| crystal | space group | case | experimental value | functional | computed band gap [eV] |
|---|---|---|---|---|---|
| monoclinic PtPdSe2S2 | P2_1/c, monoclinic | ε_biax = -0.8% in the (001) plane | - | DFT-LDA | 0.3 |
| monoclinic ZrO2 | P2_1/c, monoclinic | ε_biax = +2% in the (001) plane | unstrained ZrO2 (monoclinic, P21/c): band gap = 5.83 eV (direct) | HSE06@PBE | 5.5 |
| monoclinic Be5CdO6 | Cm, monoclinic | - | - | AM05 | 2.4 |
| tetragonal GaAl2Sb3 | I-4m2, tetragonal | -0.5% uniaxial strain parallel to [001] | - | PBE0 | 2.0 |
| cubic BaTiO3 | Pm-3m, cubic | Pmmm prior to relaxation | band gap = 3.41 eV (thermal gap from high-temperature equilibrium conductivity (above 600 C), conductivity minimum vs PO2) | r2SCAN meta-GGA | 2.2 |
| orthorhombic MnFeCo2Ni4 | Pmm2, orthorhombic | -1% uniaxial strain parallel to [100] | - | DFT (PBE) | 0.0 |
| 4H-ZnS | P63mc | started as P63mc (form 2) | band gap = 3.85 eV (4H) | HSE06@PBE | 3.4 |
| Sn3SiO8 | P3m1 | - | - | HSE06@PBE | 3.6 |
| KNa5S6 | Amm2 | - | - | LAK | 1.5 |
| Mg2AuAg | Fm-3m | -3% biaxial strain in the (111) plane | - | r2SCAN+rVV10 | 0.0 |
| rhombohedral In3AlO6 | R3, rhombohedral | - | - | DFT (PBEsol) | 1.7 |
| orthorhombic Pd8Ge3Si | Pmm2, orthorhombic | at 4 GPa | - | WC | 0.0 |